Computed values

When Cu on Si's site in diamond cubic Si (Fd-3m) (charge +1, spin 1, about C3v symmetry, nucleus: Si with 4 Si at 2.35 to 2.36 Å, 5.94 Å from the atom with the most spin, mean of 6 alike) is calculated with r2SCAN on HSE06 geometries (remark: the ground state is unsure), the N↑ − N↓ in the atom's Voronoi cell is 0.031 electrons.

We ran PBEsol on HSE06 geometries on V(O)-C(O) in ferroelectric orthorhombic HfO2 (charge -1, spin 1/2, on the O site with 3 Hf at a mean 2.10 Å and the O site with 4 Hf at a mean 2.18 Å, about C1 symmetry, nucleus: Hf with 6 O at 2.09 to 2.29 Å and 1 C at 2.13 Å, 6.33 Å from the atom with the most spin) (remark: this charge is never the stable one; the electron may be partly the host's own) and found that its N↑ − N↓ in the atom's Voronoi cell is 0.020 electrons.

When P on Si's site next to a vacancy of Si in 4H-SiC (P63mc) (4H polytype, charge -2, spin 1/2, on the hexagonal site of Si and the quasi-cubic site of Si, about C1 symmetry, nucleus: Si with 4 C at 1.83 to 1.91 Å, 1.83 Å from the atom with the most spin, the higher in isotropic coupling's size of 2 such) is calculated with DD-PBE0 on HSE06 geometries, the N↑ − N↓ in the atom's Voronoi cell is 0.014 electrons.

When the Cu(i) defect in alpha-quartz SiO2 (charge 0, spin 1/2, about C2 symmetry, nucleus: Si with 4 O at 1.64 to 1.71 Å and 1 Cu at 2.33 Å, 2.33 Å from the atom with the most spin) is calculated with DD-PBE0 on HSE06 geometries (remark: this charge is never the stable one), the N↑ − N↓ in the atom's Voronoi cell is 0.210 electrons.

We ran PBEsol on HSE06 geometries on interstitial N in β-Si3N4 (P63/m) (charge +2, spin 1/2, about Cs symmetry, nucleus: Si with 4 N at 1.67 to 1.94 Å, 2.68 Å from the atom with the most spin) and found that its N↑ − N↓ in the atom's Voronoi cell is 0.035 electrons.